Calculated properties

Q: What does r2SCAN meta-GGA give for an O atom (bonded to 2 In and 2 Ga; 2.91 Å from the defect) at an O vacancy holding one H (charge -1; as H on metal; the missing O was bonded to 1 In and 2 Ga; nearest metals In at 1.5 Å, Ga at 2.1 Å, Ga at 2.1 Å, In at 3.2 Å and Ga at 3.4 Å) in amorphous ternary oxide containing indium and gallium in a mole ratio of 2 to 1 (remark: such values missed their lab check; a learned potential made the glass; the structure isn't a minimum in HSE06; it may ionize in a larger cell; metals trap two of the electrons, and in HSE06 such forms are almost never as stable as charge +1)?
A: The quadrupole coupling C_Q of ¹⁷O is 1.62 MHz and the field-gradient asymmetry η is 0.41.

Q: What does r2SCAN meta-GGA give for C on O's site with added H near the interface of amorphous Al2O3 on amorphous InGaZnO4 (2.8 Å into the amorphous InGaZnO4 from interface 1) (remark: one site in one model; includes a wider rearrangement of the stack; an unsure charge correction; the passivant doesn't stay bonded at the defect; its depth differs with its charge; not checked against measurements)?
A: The binding energy (positive if bound) relative to interstitial H 4.7 Å into the amorphous InGaZnO4 (Fermi level at the VBM of amorphous InGaZnO4) is -0.57 eV, the binding energy (positive if bound) relative to interstitial H 4.7 Å into the amorphous InGaZnO4 (Fermi level at mid-gap of amorphous InGaZnO4) is -0.57 eV and the binding energy (positive if bound) relative to interstitial H 4.7 Å into the amorphous InGaZnO4 (Fermi level at the CBM of amorphous InGaZnO4) is -0.57 eV.

Task: estimate the HISS result for a complex of H in an interstitial position and a substitutional Ca impurity at the Hf site in monoclinic HfO2 [P21/c] (N↑ − N↓ equivalent to 1 μB at q = 0 and 0 μB at q = -1) (remark: one charge is never the lowest (negative U); the host also self-traps holes; from an extrapolated curve; such barriers missed their lab check, and real ones can be far lower).
Answer: classical capture barrier from the configuration-coordinate curves (hole capture at charge -1) 0.01 eV and Marcus capture barrier (hole capture at charge -1) 0.02 eV

Q: What does r²SCAN on r²SCAN+rVV10 geometries give for I-substituted 2H-WS2 (P63/mmc, 2.08% of S replaced, N_I = 7.7×10²⁰ cm⁻³) (bulk layered host at its undoped r2SCAN+rVV10 lattice constants, regularly spaced neutral dopants, without spin-orbit effects) (remark: not checked against measurements; its carriers are neither clearly free nor bound)?
A: The energy of the conduction valley at 0.25 of the way from K to H relative to the band edge (undoped host) is 0.168 eV and the change on doping in the energy of the conduction valley at 0.25 of the way from K to H relative to the band edge is 0.119 eV.

Task: estimate the transition-state theory on RPBE//r²SCAN+rVV10 result for the reaction O-TaCl4* + H2O → O-TaCl3(OH)* + HCl (co-reactant's ligand exchange; following O-H* + TaCl5 → O-TaCl4* + HCl; the grafted Ta is bonded to one O and two OH of the surface) on hydroxylated α-Al2O3(0001), with 15.3 bridging OH per nm² (simulation cell of area 1.37 nm²) (remark: r2SCAN+rVV10 missed its lab check on barriers; a higher saddle may lie on the way; a lower path may exist).
Answer: log10 of the rate of crossing the barrier in s⁻¹ (from the gas at 1 Torr, per free site, 100 °C) -7.1, log10 of the rate of crossing the barrier in s⁻¹ (from the gas at 1 Torr, per free site, 200 °C) -5.3, log10 of the rate of crossing the barrier in s⁻¹ (from the gas at 1 Torr, per free site, 300 °C) -4.0, log10 of the rate of crossing the barrier in s⁻¹ (from the gas at 1 Torr, per free site, 400 °C) -3.1, log10 of the rate constant of crossing the barrier in s⁻¹ (from the adsorbed state, 100 °C) 0.2 and log10 of the rate constant of crossing the barrier in s⁻¹ (from the adsorbed state, 200 °C) 2.6

Q: What does r²SCAN + T-matrix and Boltzmann transport give for Ni in an interstitial position in wurtzite ZnO [P63mc] (charge state +2, 2 unpaired electrons, free-carrier scattering neglected, defect concentration 1 × 10²⁰ cm⁻³) (remark: this method missed its lab check on dopants that give free carriers; the defect's scattering is probably a little low; leaves out scattering by the defect's spin or reorientation; the longest shear waves are probably too slow)?
A: The mean phonon-defect scattering rate (0.5 THz) is 0.058 ns⁻¹ and the mean phonon-defect scattering rate (1 THz) is 0.95 ns⁻¹.

Q: What does r2SCAN meta-GGA give for a substitutional Al impurity at the Ga site in β-Ga2O3 (charge 0, at a 6-fold site of Ga, Cs symmetry, atom: the defect's Al, with 6 O as neighbours)?
A: The single-atom (Einstein) wavenumber (stiffest axis, with all other atoms held) is 438 cm-1, the single-atom (Einstein) wavenumber (middle axis, with all other atoms held) is 433 cm-1 and the single-atom (Einstein) wavenumber (softest axis, with all other atoms held) is 388 cm-1.

Task: estimate the HSE06 hybrid DFT result for Li on Ga's site next to P on N's site in wurtzite GaN [P63mc] (charge +1, spin 1/2, about C1 symmetry, nucleus: Li with 3 N at 1.88 to 2.00 Å, 1 P at 2.28 Å and 3 Ga at 2.49 to 2.72 Å, part of the defect, 2.28 Å from the atom with the most spin) (remark: this charge is never the stable one).
Answer: isotropic ⁷Li hyperfine coupling a 6.96 MHz, axial ⁷Li hyperfine coupling b (A∥ = a + 2b) 1.16 MHz, quadrupole coupling eQVzz/h of ⁷Li -0.42 MHz, field-gradient asymmetry η 0.88, net spin on the atom (in its Voronoi cell) 0.019 electrons and net s spin on the atom (in its PAW sphere) 0.001 electrons

Q: What does HSE06 ΔSCF on r²SCAN+rVV10 geometries give for a C atom (in C3H9Si; bonded to 3 H and Si; C-Si 1.86 Å; one of 2 alike) of reacted SiMe3Cl (split into C3H9Si (on N) and Cl (on Si)) on clean β-Si3N4(10-10) surface (surface concentration Γ = 0.76 nm⁻²) (remark: its lab check passed, but had no case like this; other products may be lower)?
A: The core-level C 1s binding energy (from the vacuum level of the adsorbate-free surface, calibrated to one measured line) is 288.94 eV.

Q: What does HSE06 hybrid DFT give for a near-interface Si dangling bond with three C back-bonds at Al2O3/4H-SiC(0001) (0.8 Å into the 4H-SiC from interface 1, the Si face, (0001), of 4H-SiC against Al2O3, total charge 0, reaction: Si• + HCl → Si-Cl + H) (remark: one path at one site in one model; a doubtful saddle; no saddle lies above both ends; not checked against measurements)?
A: The energy of the transition state relative to the neutral dangling bond alone and HCl in the gas is 1.22 eV.

Task: estimate the rev-vdW-DF2 result for an ordered monolayer of the carboxylic acid C12H24O3 (R-COOH → RCOO* + ½ H2, R = 11-hydroxyundecyl) on pristine (110) face of RuAl (remark: not checked against measurements; r2SCAN+rVV10's magnetism here may be an artefact; a small difference, which magnifies errors).
Answer: reaction energy per added molecule (on going from 3.19 to 3.99 per nm², negative if favourable) -2.4 eV and reaction energy per added molecule (on going from 3.99 to 5.32 per nm², negative if favourable) -3.2 eV

Q: What does harmonic transition-state theory on r²SCAN+rVV10//rev-vdW-DF2 give for Al(CH3)2Cl* dissociation into Al(CH3)2* and Cl* on Al-terminated Al3Ta(110) with 17.9 preadsorbed Ta atoms per nm² (A = 1.4 nm²) (remark: the same calculation in rev-vdW-DF2 missed its lab check on clean surfaces' barriers; a bond is so stretched that an adsorbate may be little more than its pieces; an adsorbed state may be short-lived; it may split as it lands; no saddle was found on the path; may be too fast, as any rise to the separated fragments isn't counted)?
A: The log10 of the forward rate constant in s⁻¹ (200 °C) is 10.1, the log10 of the forward rate constant in s⁻¹ (300 °C) is 10.7 and the log10 of the forward rate constant in s⁻¹ (400 °C) is 11.2.